Simulation summary

compound; case; method; remark; coverage-induced shift of the transition-state energy from its clean-surface value, both relative to the gas phase [eV]
reaction HI* → H* + I* on Ru(0001) precovered with 2.5 acac per nm²; 1.59 nm² cell, acac: acetylacetonate; optB88-vdW//rev-vdW-DF2; "the same calculation in rev-vdW-DF2 missed its lab check on clean surfaces' barriers; the layer rearranges into a higher form than its reference, and a lower one may exist; a lower path, on which other bonds change too, may exist; the clean surface's value is doubtful; the saddle is mainly another motion than the bond's breaking; it binds differently on the clean surface; the clean surface's cell may differ in width"; 0.68
reaction Sc(acac)3* → Sc(acac)2* + acac* on Al/Sc-terminated Al3Sc(111) precovered with 10.3 Sc per nm²; 2.03 nm² cell, acac: acetylacetonate; rev-vdW-DF2; "this method missed its lab check on clean surfaces' barriers; the saddle has no imaginary mode on a rigid slab; it binds differently on the clean surface"; -8.81